Computed values

| formula | system | theory | remark | relaxation volume for q = +2, EF at the VBM [Å³] | Ω_rel for q = +2 with EF at the conduction-band minimum [Å³] | change in formation energy per unit tensile biaxial strain in the (001) plane for charge state +2 with the Fermi level at the valence band maximum [meV/%] | formation energy strain slope, uniaxial tension ∥ [100], q = +2, EF − E_VBM = 0 [meV/%] |
|---|---|---|---|---|---|---|---|
| ferroelectric orthorhombic HfO2 | C-for-O substitution next to a C-for-O substitution, global-minimum configuration found for each charge state | DD-r²SCAN | not checked against measurements | 8.5 | 12.2 | -336 | -136 |